DFT results

Crystal; Symmetry; Case; Functional; Result
cubic Mo; Im-3m; P adatom on the (110) surface, P adsorbed in the middle of the terrace on unreconstructed vicinal (5 4 -1), binding to 4 terrace Mo, 11.5 Å wide terraces, one P every 8.1 Å along the [1-11] step direction; DFT (PBEsol); "height h above the ideal (unrelaxed) terrace 1.62 Å; d_min(P-Mo) 2.36 Å"
hexagonal Ru; P63/mmc; Br adatom on the (0001) surface, bromine bonded to 3 terrace ruthenium atoms in an hcp hollow in the middle of the terrace, one adsorbate per 8.1 Å of step, for the close-packed B step with a triangular microfacet on unreconstructed vicinal (01-19), terraces of mean width 10.5 Å separated by alternating A and B steps; DFT (PBEsol); "height h above the ideal (unrelaxed) terrace 1.97 Å; d_min(Br-Ru) 2.54 Å"
cubic Cu; Fm-3m; Pb solute atom at the (111) surface, unreconstructed stepped (332) surface, 11.7 Å wide terraces, close-packed B steps with triangular microfacets, one first-layer Cu at the terrace center replaced by Pb every 7.6 Å parallel to the step; DFT (PBEsol); "height h above the ideal (unrelaxed) terrace 0.83 Å; d_min(Pb-Cu) 2.70 Å"